Simulation summary

SiH2S [C2/m, No. 12] by r2SCAN+D4 -> V/N 15 Å³ per atom
Cs4Pu3O12 [C2/m, No. 12] by r²SCAN -> largest site-resolved magnetic moment 1.72 μB, μ_0M_s 0.00 T
Cs2PbVCl6 [Fm-3m, No. 225] by PBE -> mass density 3.92 g/cc, energy relative to the most stable decomposition products 48 meV per atom, E_coh 3.39 eV per atom
LiEuS2 [R-3m] by r²SCAN -> bulk modulus 44 GPa
RbGdF4 [P-6, No. 174] by PBE -> heat of formation -3.6 eV per atom
PbB2O4 [C222] by PBE -> V/N 10 Å³ per atom
HfRhIn [F-43m] by r²SCAN -> heat of formation -0.5 eV per atom
Cu3Ta4S8 [R3m] by PBE -> mass density 7.46 g/cc, energy relative to the most stable decomposition products 19 meV per atom, E_coh 5.38 eV per atom, density of states at the Fermi level 0.22 per eV per atom
ZrSnO4 [P2/c, No. 13] by r²SCAN -> mass density 6.21 g/cc, energy relative to the most stable decomposition products 40 meV per atom, E_coh 6.15 eV per atom
Ta3Rh2IrSn3 [Imm2, No. 44] by HSE06 -> calculated band gap Eg 1.7 eV
BaY2NiO5 [Immm, No. 71] by r²SCAN -> magnetic moment 0.0 μ_B/atom
Hf3Rh4Sn4 [P-43m, No. 215] by r²SCAN -> magnetic moment 0.0 μ_B/atom
TaNb4Se4 [I4/m] by r2SCAN+rVV10 -> V/N 19 Å³ per atom
NiCrO3 [R-3, No. 148] by r2SCAN+rVV10 -> largest site-resolved magnetic moment 1.66 μB, μ_0M_s 0.00 T, absolute value of the spin polarization at EF 100 %
NaTl2ScF6 [P4/mmm, No. 123] by r²SCAN -> magnetic moment 0.0 μ_B/atom
V4ReAs4 [I4/m, No. 87] by r²SCAN -> magnetic moment 0.0 μ_B/atom
La3I7 [P-3] by r2SCAN+rVV10 -> heat of formation -1.6 eV per atom
Na3Fe2CrO6 [C2/m, No. 12] by r2SCAN+U (remark: the magnetic order is undecided) -> magnetic moment 0.0 μ_B/atom
RbSb2O5F [I-4m2, No. 119] by HSE06 -> calculated band gap Eg 3.3 eV
TiFeNi2 [P4/mmm, No. 123], kelvin: 600 by PBEsol+DMFT at 600 K, paramagnetic -> band gap of the paramagnetic state from DMFT 0.0 eV
K2NiSb2 [Cmmm] by r²SCAN -> mass density 4.17 g/cc, energy relative to the most stable decomposition products 136 meV per atom, E_coh 2.62 eV per atom, density of states at the Fermi level 0.53 per eV per atom
sodium tin trichloride [R3c, No. 161] by r2SCAN+rVV10 -> heat of formation -1.6 eV per atom
Ca3B2N4 [C2/m, No. 12] by r²SCAN -> V/N 14 Å³ per atom
TlBiHf2O6 [Pmc2_1, No. 26] by r²SCAN -> magnetic moment 0.0 μ_B/atom